MgGeAs2 (I-42d) by HSEsol => calculated band gap E_g 1.43 eV
trigonal selenium (P3_121, No. 152) by r2SCAN-L => calculated band gap E_g 1.05 eV; vs experiment: band gap = 1.74 eV